With r2SCAN meta-GGA, we obtain for MoWO6 [P4mm] (remark: doubtful: the cell and its end members may not have kept one structure) a mixing enthalpy with respect to P4/nmm WO3 and P4/nmm MoO3 of 2.935 meV atom⁻¹.